According to GGA-PBEsol, VMo3N4 [P-6m2] has a density of electronic states g(E) within roughly 0.2 eV on either side of the Fermi level of 0.364 states/eV per atom, a Voigt–Reuss–Hill shear modulus of 249.4 GPa, a Hill-averaged Young's modulus of 612.4 GPa, an elastic constant C11 of 655.3 GPa, an elastic constant C12 of 204.5 GPa and an elastic constant C13 of 211.6 GPa.